DFT results

According to RPBE ΔSCF on r²SCAN+rVV10 geometries, an I atom (bonded to Hf, and to W of the surface; one of 2 alike) of intact adsorbed HfI4 on bare W(110) surface (surface coverage 0.88 nm⁻²) (remark: its lab check passed, but had no case like this; partly dissociated, with a bond stretched by over 18%) has a core-level I 3d5/2 binding energy (from the Fermi level, calibrated to one measured line) of 620.01 eV.
At the PBEsol ΔSCF on r²SCAN+rVV10 geometries level, an I atom (bonded to Ti, and to 3 Ru of the surface; one of 2 alike) of intact adsorbed TiI4 on Ru(0001), with a quarter layer of O in hcp hollows (2×2) (coverage 0.99 per nm²) (remark: its lab check passed, but had no case like this; partly dissociated, with a bond stretched by over 18%; at best metastable, as a reacted form is lower; a bond of the surface opens) shows a core-level I 3d5/2 binding energy (from the Fermi level, calibrated to one measured line) of 620.01 eV.
According to PBEsol ΔSCF on r²SCAN+rVV10 geometries, an I atom (bonded to Al of the surface) of reacted HfI4 (split into HfI3 (on Al and O) and I (on Al)) on clean α-Al2O3(0001) surface (surface coverage 0.73 nm⁻²) (remark: its lab check passed, but had no case like this; other products may be lower) has a core-level I 3d5/2 binding energy (from the vacuum level of the adsorbate-free surface, calibrated to one measured line) of 623.71 eV.
At the r²SCAN ΔSCF on r²SCAN+rVV10 geometries level, an I atom (bonded to Si of the surface; accepting an H bond from N) of reacted HfI4 (split into HfI3 (on N) and I (on Si)) on amorphous Si3N4 with 4.3 NH2 and 4.3 NH per nm² (coverage 0.86 per nm²) (remark: its lab check passed, but had no case like this; one small patch, and a learned potential made the glass; the surface is metastable, as it has a lower form; other products may be lower) shows a core-level I 3d5/2 binding energy (from the vacuum level of the adsorbate-free surface, calibrated to one measured line) of 623.59 eV.
According to PBEsol ΔSCF on r²SCAN+rVV10 geometries, an I atom (bonded to Si, and to Ga of the surface) of intact adsorbed SiH2I2 on bare amorphous InGaZnO4 (coverage 0.86 per nm²) (remark: its lab check passed, but had no case like this; one small patch, and a learned potential made the glass; at best metastable, as a reacted form is lower) has a core-level I 3d5/2 binding energy (from the vacuum level of the adsorbate-free surface, calibrated to one measured line) of 625.49 eV.
According to r²SCAN ΔSCF on r²SCAN+rVV10 geometries, an I atom (bonded to Hf, and to 3 Mo of the surface; one of 3 alike) of intact adsorbed HfI4 on bare Mo(110) surface (surface coverage 0.89 nm⁻²) (remark: its lab check passed, but had no case like this; partly dissociated, with a bond stretched by over 18%) has a core-level I 3d5/2 binding energy (from the Fermi level, calibrated to one measured line) of 620.55 eV.
At the r²SCAN ΔSCF on r²SCAN+rVV10 geometries level, an I atom (in HfI4; bonded to Hf; one of 3 alike) of reacted HfI4 (inserted into a surface Si-O bond) on dried amorphous SiO2, with strained, exposed Si and 1.4 free OH per nm² (coverage 0.69 per nm²) (remark: its lab check passed, but had no case like this; one small patch, and a learned potential made the glass; the surface is metastable, as it has a lower form; other products may be lower) shows a core-level I 3d5/2 binding energy (from the vacuum level of the adsorbate-free surface, calibrated to one measured line) of 625.30 eV.
At the PBEsol ΔSCF on r²SCAN+rVV10 geometries level, an I atom (bonded to Hf of the surface) of reacted HfI4 (split into HfI3 (on F) and I (on Hf)) on monoclinic HfO2(-111) fluorinated to 18.3 F atoms/nm² (surface coverage 0.76 nm⁻²) (remark: its lab check passed, but had no case like this; the surface is metastable, as it has a lower form; other products may be lower) shows a core-level I 3d5/2 binding energy (from the vacuum level of the adsorbate-free surface, calibrated to one measured line) of 625.19 eV.